Computed values

* Sn7C (space group P-43m), -1.5% biaxial strain in the (001) plane: PBE volumetric mass density 5.736 g/cm³, mean nearest-neighbour distance 2.521 Å, shortest center-to-vertex distance in the C coordination polyhedron 2.318 Å, distance from C to its farthest first-shell neighbor 2.318 Å, out-of-plane strain normal to (001) 2.056 %
* BaSnS3 (space group P3m1): r2SCAN (remark: doubtful) DOS within ~0.2 eV of E_F 0.214 states/eV per atom